a-InGaZnO (In:Ga:Zn = 2:1:2), O atom (bonded to 2 In and 1 Ga; 3.89 Å from the defect) at interstitial H (charge +1; as a hydroxyl; nearest metals In at 2.6 Å, In at 2.7 Å, Ga at 2.7 Å, In at 2.8 Å and In at 3.0 Å)
functional: LAK on r2SCAN geometries
remark: such values missed their lab check; a learned potential made the glass; the sign means little, as η is near 1
¹⁷O quadrupole coupling constant (C_Q): 3.59 MHz

α-cristobalite SiO2(101) with 4.9 single silanols per nm², band of the symmetric Si-H stretch of SiH2 bonded to Cl and O (one mode per cell) at the reacting site after the step O-SiMe3* + SiH2Cl2 → O-SiH2Cl* + SiMe3Cl (earlier: SiMe3(NMe2) binds at O-H and loses NMe2 as HNMe2), 1.6 nm² cell
functional: GGA-PBEsol
remark: the product may have lower forms
⟨d⟩ of the stretching bonds: 1.488 Å

aqueous Si-N scission of Si(NHSiH3)F2-NHSiH3 (SiN cluster model) by 2 HF, 3 additional explicit water molecules, 1 M preassociated etchant, associative pathway
functional: PBE0-D3(BJ)/SMD//B3LYP-D4
remark: this method missed its lab check; the change with temperature is unreliable; ωB97M-V's Si-N barriers are far below those from measured etch rates
log10(k_Eyring/s⁻¹) per bond at 80 °C with 1 mol/L pre-associated etchant: 4.6

Zr2Al2O7 with an amorphous structure, one Ar atom, at one cell's bottleneck, in a ring of 4 Al, 1 Zr and 5 O atoms, centred 1.76 Å from the nearest atom of the undisturbed glass, closest contact Ar to O 2.34 Å, at the transition state
functional: r2SCAN+rVV10
remark: a learned potential made the glass; bonds of the glass change; a lower path may be missing
harmonic vibrational frequency of the guest's highest mode with the glass atoms frozen: 400 cm^-1
ω_harm of the guest (2nd highest mode, fixed host): 270 cm^-1